DFT results

We ran r2SCAN on the 119Sn Mössbauer spectrum of cubic SnInBa2O6 (Fm-3m, #225) and found that its isomer shift against CaSnO3 or SnO2 (Sn) is 0.07 mm/s and its quadrupole splitting (Sn) is 0.00 mm/s.
We ran r2SCAN on hexagonal Al3GdC3 (P63/mmc, #194) and found that its colour CIELAB (L*) is 63, its colour CIELAB (a*) is -1, its colour CIELAB (b*) is 3 and its colour CIELAB (C*) is 3.
When C2H7AgN6O (P21/c) is calculated with r²SCAN+rVV10, the energy of formation is -0.10 eV/atom.
When monoclinic GaCoLa3 (C2/m, #12) is calculated with r2SCAN, the colour CIELAB (L*) is 80, the colour CIELAB (a*) is 0.00, the colour CIELAB (b*) is 0.00 and the colour CIELAB (C*) is 0.00.
We ran r²SCAN+rVV10 on monoclinic C14H8F6N2 (P21/c, #14) and found that its electrons per atom (filled shells, F 2p) is 5.1 and its band centre from the valence band top (filled shells, F 2p) is -6.10 eV.
When orthorhombic VIrPdS4 (Imma, #74) is calculated with r2SCAN, the resistivity times mean free path along worst axis is 46.1 ×10⁻¹⁶ Ω m² and the spin polarisation of current is 7 %.
When triclinic C10H22Br2N4O2 (P-1, #2) is calculated with r²SCAN+rVV10, the elastic constant (C44) is 7.5 GPa, the elastic constant (C55) is 13.4 GPa, the elastic constant (C66) is 6.2 GPa, the elastic constant (C14) is 1.6 GPa, the elastic constant (C15) is -1.7 GPa and the elastic constant (C16) is -0.6 GPa.
When rhombohedral NpHICl (R3m, #160) is calculated with r²SCAN+rVV10, the largest spin moment within a sphere is 3.36 μB.
We ran r2SCAN on orthorhombic ZnAu3Ba2 (Fmmm, #69) and found that its reflectance (450 nm) is 45 %, its reflectance (550 nm) is 53 %, its reflectance (633 nm) is 51 % and its reflectance (650 nm) is 49 %.
When KAg3Mg4F12 (Im-3) is calculated with r2SCAN, the gap slope with pressure is 10.8 meV/GPa, the calculated gap slope with log volume is -0.98 eV, the calculated least direct gap slope with log volume is -0.98 eV and the hydrostatic bulk modulus is 90.7 GPa.
We ran r²SCAN + SOC on tetragonal Au2CoTa (P4mm, #99) and found that its orbital moments (spins along c, Co) is 0.103 μB and its orbital moments (spins along a, Co) is 0.087 μB.
We ran r²SCAN+rVV10 on monoclinic ScY4Se7 (Cm, #8) and found that its electrons per atom (filled shells, Y 4d) is 1.8, its electrons per atom (filled shells, Sc 3d) is 1.7, its electrons per atom (filled shells, Se 4p) is 4.7 and its band centre from the Fermi level (filled shells, Se 4p) is -4.16 eV.